DFT results

crystal; space group; system; functional; result
Pt2AgGa2; P4/mbm; neutral Pt-on-Ag antisite, 30-atom cell, from the pure elements; PET-OMAD-S (machine-learned potential); formation energy E_f -0.08 eV
orthorhombic Sc3Al2As3Se3; Pmm2; -; PBEsol; "hole effective mass (harmonic mean over directions) 1.205 mₑ; highest phonon frequency at q = 0 for the cell used in the calculation 343.0 cm-1; mixing energy relative to Al5As3Se3 and Sc5As3Se3 in the Pmm2 structure 17.69 meV/atom"
tetragonal GaAl3P2As2; P-4m2; neutral Al on the Ga site (Al_Ga), calculated in a cell of 32 atoms; r2SCAN; "calculated largest energy gap near the Fermi level 1.824 eV; calculated E_LUMO − E_HOMO 1.824 eV"
tetragonal MoCo3Al2; P4/mmm; (101) facet, thickness t = 13.1 Å; BLYP; work function φ 3.49 eV